First-principles data

Task: estimate the MACE-MPA-0 (machine-learned potential) result for a (110) slab of rock-salt ZrN (Fm-3m) (6.4 Å film).
Answer: E_surf 2.4 J m-2